Formula & Space group & Case & Functional & Result \\
\hline
Cu₂InAlO₄ & #10 & at p = 3 GPa & DFT-PBEsol & longest O–X distance (X = first-shell neighbor) 2.174 Å; dilatation ΔV/V -1.939 % \\
TiCr₂NbO₈ & #21 & - & DFT-r2SCAN & longest O–X distance (X = first-shell neighbor) 2.006 Å \\
Ba₂HfBiO₆ & #2 & (010) in-plane biaxial strain of -0.8% & DFT-r2SCAN & longest O–X distance (X = first-shell neighbor) 2.230 Å; out-of-plane strain normal to (010) 0.720 % \\
diniobium pentoxide (Nb₂O₅) & #2 & at p = 8 GPa & HSE06+D3 & longest O–X distance (X = first-shell neighbor) 2.201 Å; dilatation ΔV/V -20.32 % \\
C₄H₁₂F₄O₂Se₂Sn₂ & #2 & -1.2% axial strain in the [100] direction & HSE06+D3 & longest O–X distance (X = first-shell neighbor) 1.712 Å; average transverse strain 0.261 % \\
Pb₃MoO₆ & #12 & (001) in-plane biaxial strain of -3% & DFT-HSE06 & longest O–X distance (X = first-shell neighbor) 1.943 Å; out-of-plane strain normal to (001) 3.420 % \\
C₁₈H₁₀Cl₂O₂S₂ & #2 & at p = 0.5 GPa & HSE06+D3 & longest O–X distance (X = first-shell neighbor) 1.224 Å; dilatation ΔV/V -4.048 % \\
C₁₂H₈O₄S₄ & #20 & (001) in-plane biaxial strain of -2.4% & r²SCAN+D3(BJ) & longest O–X distance (X = first-shell neighbor) 1.447 Å; out-of-plane strain normal to (001) 1.391 % \\
wolframite-type indium orthotantalate & - & (001) in-plane biaxial strain of -0.5% & DFT-HSE06 & longest O–X distance (X = first-shell neighbor) 2.126 Å; out-of-plane strain normal to (001) 0.445 % \\
CH₆N₄O₄ & #14 & at p = 6 GPa & HSE06+D3 & longest O–X distance (X = first-shell neighbor) 1.252 Å; dilatation ΔV/V -15.93 % \\
gamma-SeO2 & Pmc21 & -2% biaxial strain in the (001) plane & r²SCAN+D3(BJ) & longest O–X distance (X = first-shell neighbor) 1.803 Å; out-of-plane strain normal to (001) 2.418 % \\
Fe2YO & Imma & -0.5% uniaxial strain along [010] & DFT-PBEsol & longest O–X distance (X = first-shell neighbor) 1.931 Å; average transverse strain 0.212 % \\
CdMgZn₃O₅ & #1 & -2.4% axial strain in the [010] direction & DFT-HSE06 & longest O–X distance (X = first-shell neighbor) 2.193 Å; average transverse strain 0.874 % \\
C₄H₆N₄O₃Se₂ & #2 & - & HSE06+D3 & longest O–X distance (X = first-shell neighbor) 1.612 Å \\
MgZn₅O₆ & #21 & - & DFT-r2SCAN & longest O–X distance (X = first-shell neighbor) 1.979 Å \\
C4H5N3O5 & P-1 & +0.75% biaxial strain in the (001) plane & HSE06+D3 & longest O–X distance (X = first-shell neighbor) 1.229 Å \\